DFT results

cubic antiperovskite Sr3NBi, substitutional Ge on the N site (Ge_N), sublattice concentration 1/7 by r²SCAN+D3(BJ)-ATM (remark: doubtful) => net spin magnetic moment per cell 0.185 Bohr magnetons, maximum spin magnetic moment on a single atom 0.065 Bohr magnetons
Al2CO [I-42d, #122], neutral H interstitial (H_i), 32-atom supercell by SCAN (remark: doubtful) => net spin magnetic moment per cell 0.273 Bohr magnetons, maximum spin magnetic moment on a single atom 0.005 Bohr magnetons
NbAu2 [P6/mmm, #191], substitutional Mn on the Au site (Mn_Au), sublattice concentration 1/18 by DFT-PBEsol (remark: doubtful) => net spin magnetic moment per cell 2.672 Bohr magnetons
MgC2 [P42/mnm, #136], substitutional Ag on the Mg site (Ag_Mg), sublattice concentration 1/16 by DFT (LDA) => net spin magnetic moment per cell 0.998 Bohr magnetons, maximum spin magnetic moment on a single atom 0.356 Bohr magnetons
RbMgCl3 [Pm-3m, #221], substitutional Sb on the Mg site (Sb_Mg), sublattice concentration 1/7 by HISS => net spin magnetic moment per cell 1 Bohr magnetons
Cs2NaNbOF5 [I4mm, #107], substitutional vanadium on the Nb site, sublattice concentration 1/4 by HSE12s (remark: doubtful: the run may have ended in a false, metastable or unconverged electronic or spin state) => net spin magnetic moment per cell 2 Bohr magnetons
HfTiO4 [P-421m], N substituting for O (next to 2 Hf and 1 Ti), 1 in 16 by PBEsol+U => net spin magnetic moment per cell 0.998 Bohr magnetons, maximum spin magnetic moment on a single atom 0.475 Bohr magnetons
3R-AgInO2, substitutional Mn on the In site (Mn_In), sublattice concentration 1/7 by DFT-PBEsol => net spin magnetic moment per cell 3.926 Bohr magnetons, maximum spin magnetic moment on a single atom 3.296 Bohr magnetons
Ag2CdSiS4 [Pmn21, #31], substitutional As on the Cd site (As_Cd), sublattice concentration 1/4 by DFT-PBEsol => net spin magnetic moment per cell 1 Bohr magnetons, maximum spin magnetic moment on a single atom 0.279 Bohr magnetons
Ga3AlP4 [P3m1], neutral Ga vacancy (site 6 of 6), 48-atom cell by DFT-PBEsol (remark: doubtful) => net spin magnetic moment per cell 0.205 Bohr magnetons, maximum spin magnetic moment on a single atom 0.048 Bohr magnetons
ordered MnClBr0.5I0.5 [Cm, #8], substitutional Ag on the Mn site (Ag_Mn) (next to 3 Br and 3 Cl), sublattice concentration 1/8 by Hartree-Fock => net spin magnetic moment per cell 4 Bohr magnetons, maximum spin magnetic moment on a single atom 4.772 Bohr magnetons
GaAl5P6 [P-4m2, #115], neutral vacancy on the P sublattice (V_P) (site 2 of 3), 48-atom supercell by DFT (r2SCAN) (remark: doubtful) => net spin magnetic moment per cell 1 Bohr magnetons
BaMg2MnSe4 [P21/m, #11], neutral vacancy on the Ba sublattice (V_Ba), 32-atom supercell by DFT-PBEsol (remark: doubtful: the moment doesn't fit the electron count, so bands are partly filled on this k-mesh) => net spin magnetic moment per cell 1.331 Bohr magnetons, maximum spin magnetic moment on a single atom 3.924 Bohr magnetons
kesterite-type Cu2ZnGeTe4, substitutional Zr on the Zn site (Zr_Zn), sublattice concentration 1/4 by r²SCAN+rVV10 (remark: doubtful: the moment doesn't fit the electron count, so bands are partly filled on this k-mesh) => net spin magnetic moment per cell 0.518 Bohr magnetons, maximum spin magnetic moment on a single atom 0.294 Bohr magnetons
Be2Zn5S4Se3 [R3m, #160], substitutional Bi on the Se site (Bi_Se) (site 1 of 3), sublattice concentration 1/9 by DFT (r2SCAN) (remark: doubtful: the moment doesn't fit the electron count, so bands are partly filled on this k-mesh) => net spin magnetic moment per cell 0.750 Bohr magnetons, maximum spin magnetic moment on a single atom 0.133 Bohr magnetons
Rb4Zn2PbSn [Amm2, #38], neutral Pb-on-Zn antisite defect (Pb_Zn), 32-atom supercell by DFT (r2SCAN) (remark: doubtful: the moment doesn't fit the electron count, so bands are partly filled on this k-mesh) => net spin magnetic moment per cell 1 Bohr magnetons, maximum spin magnetic moment on a single atom 0.197 Bohr magnetons
delafossite ScCuO2 [R-3m], As substituting for O, 3.85% As by DFT-PBEsol => net spin magnetic moment per cell 1 Bohr magnetons, maximum spin magnetic moment on a single atom 0.149 Bohr magnetons
Ga2B4As3Sb3 [P3m1, #156], neutral As-on-B antisite defect (As_B) (site 2 of 4), 36-atom supercell by PBEsol+D3(BJ) (remark: doubtful) => net spin magnetic moment per cell 0.003 Bohr magnetons
La2SiO5 [P21/c, #14], substitutional Bi on the Si site (Bi_Si), sublattice concentration 1/4 by Hartree-Fock => net spin magnetic moment per cell 1 Bohr magnetons, maximum spin magnetic moment on a single atom 0.666 Bohr magnetons
HgMnO3 [R-3, #148], neutral vacancy on the Hg sublattice (V_Hg), 40-atom supercell by BLYP (remark: doubtful: the moment doesn't fit the electron count, so bands are partly filled on this k-mesh) => net spin magnetic moment per cell 1.61 Bohr magnetons, maximum spin magnetic moment on a single atom 2.308 Bohr magnetons
Sc2VAlO6 [R3, #146], substitutional Sn on the vanadium site (Sn_V), sublattice concentration 1/4 by DFT (r2SCAN) => net spin magnetic moment per cell 7 Bohr magnetons, maximum spin magnetic moment on a single atom 1.799 Bohr magnetons
Ba2BiTaO6 [R-3, #148], substitutional Sr on the Ta site (Sr_Ta), sublattice concentration 1/4 by DFT-PBEsol (remark: doubtful: the moment doesn't fit the electron count, so bands are partly filled on this k-mesh) => net spin magnetic moment per cell 0.555 Bohr magnetons, maximum spin magnetic moment on a single atom 0.059 Bohr magnetons
BaAgCrTe3 [P21/m, #11], substitutional Na on the Ba site (Na_Ba), sublattice concentration 1/4 by DFT-PBEsol (remark: doubtful: the moment doesn't fit the electron count, so bands are partly filled on this k-mesh) => net spin magnetic moment per cell 11.59 Bohr magnetons, maximum spin magnetic moment on a single atom 3.070 Bohr magnetons
Cr5S8 [C2/m, #12], neutral vacancy on the Cr sublattice (V_Cr) (site 3 of 3), 26-atom supercell by DFT (r2SCAN) (remark: not the ground state; doubtful: the result may owe much to the strain of another method's geometry) => net spin magnetic moment per cell 22.02 Bohr magnetons